DFT results

Within PBE+D3(BJ), molybdenum vanadium rhenium sulfide (Mo₂VReS₈) (Pmm2) (+2.4% equibiaxial strain in (010), other strain components zero) is found to have a DOS within ~0.4 eV of E_F of 0.400 states/eV per atom, an elastic strain energy of 12.88 meV atom⁻¹ and an average in-plane stress (σ_xx + σ_yy)/2 (tensile > 0) of 5.196 GPa.